Simulation summary

Formula & System & Functional & Remark & Piezoelectric coefficient e$_{33}$ [C/m2] & Piezoelectric coefficient e$_{31}$ [C/m2] & Piezoelectric coefficient e$_{15}$ [C/m2] & e31,f [C/m2] \\
\hline
wurtzite GaN with Sc on 16.7% of the cation sites & (0001) film at 0% biaxial strain, one quasi-random Ga40Sc8N48 cell, single domain & r2SCAN+rVV10 & not checked against measurements & 1.21 & -0.50 & -0.29 & -0.95 \\